According to DFT (PBEsol), adsorbed P* on the (100) facet of Cu in #225 (unreconstructed vicinal (9 -1 1) surface, steps along [011], terrace width 11.4 Å, one P atom per 7.6 Å of step length) (remark: the same calculation in r2SCAN+rVV10 missed its lab check) has an energy gain on moving from the preferred terrace site to the preferred step site (positive if more stable at the step) of 0.11 eV, a shift in step-edge energy per unit length for terrace-to-step transfer of phosphorus of -14 meV/Å, a log₁₀ of the step/terrace Boltzmann population ratio per site at 25 °C (lowest-energy site of each, dilute limit) of 1.9, a log₁₀ of the step/terrace Boltzmann population ratio per site at 200 °C (lowest-energy site of each, dilute limit) of 1.2 and a log₁₀ of the step/terrace Boltzmann population ratio per site at 400 °C (lowest-energy site of each, dilute limit) of 0.8.
According to DFT (PBEsol), adsorbed F* on the (110) facet of AlNi in #221 (unreconstructed vicinal (5 4 -1) surface, steps along [1-11], terrace width 10.5 Å, one F atom per 9.9 Å of step length) (remark: the same calculation in r2SCAN+rVV10 missed its lab check) has an energy gain on moving from the preferred terrace site to the preferred step site (positive if more stable at the step) of 0.57 eV, a shift in step-edge energy per unit length for terrace-to-step transfer of fluorine of -58 meV/Å, a log₁₀ of the step/terrace Boltzmann population ratio per site at 25 °C (lowest-energy site of each, dilute limit) of 9.7, a log₁₀ of the step/terrace Boltzmann population ratio per site at 200 °C (lowest-energy site of each, dilute limit) of 6.1 and a log₁₀ of the step/terrace Boltzmann population ratio per site at 400 °C (lowest-energy site of each, dilute limit) of 4.3.
At the DFT (PBEsol) level, a foreign Cu atom on the (111) crystal face of Co in #225 ((332) vicinal, no reconstruction, step B (close-packed, triangular microfacet), 11.3 Å terraces, 1 Cu/7.3 Å of step) (remark: the same calculation in r2SCAN+rVV10 missed its lab check) shows an energy gain on moving from the preferred terrace site to the preferred step site (positive if more stable at the step) of 0.24 eV, a shift in step-edge energy per unit length for terrace-to-step transfer of copper of -33 meV/Å, a log₁₀ of the step/terrace Boltzmann population ratio per site at 25 °C (lowest-energy site of each, dilute limit) of 4.1, a log₁₀ of the step/terrace Boltzmann population ratio per site at 200 °C (lowest-energy site of each, dilute limit) of 2.6 and a log₁₀ of the step/terrace Boltzmann population ratio per site at 400 °C (lowest-energy site of each, dilute limit) of 1.8.